| Compound | Space group | Functional | Magnetic moment [μB/atom] |
|---|---|---|---|
| SnSe5 | C2/m | r2SCAN+rVV10 | 0.0 |
| SrCoGa6 | P4/mmm | r²SCAN | 0.0 |
| MnAg5Sb2 | Pmm2 | r²SCAN | 0.0 |
| Ag8Hg3HfSn3TcTe8Se8 | C2 | r2SCAN+rVV10 | 0.0 |